Calculated properties

Within RPBE ΔSCF on r2SCAN+rVV10 geometries, a surface Rh atom (bonded to 9 Rh, and to Cl of the adsorbate; level with the adsorbate-free surface's top heavy atom; one of 4 alike) beside intact adsorbed WOCl4 on bare Rh(111) (coverage 1.01 per nm²) (remark: its lab check passed, but had no case like this; partly dissociated, with a bond stretched by over 18%; at best metastable, as a reacted form is lower) is found to have a core-level Rh 3d5/2 binding energy (from the Fermi level, calibrated to one measured line) of 306.84 eV and a core-level Rh 3d5/2 binding-energy shift (relative to the substrate's own line) of -0.38 eV.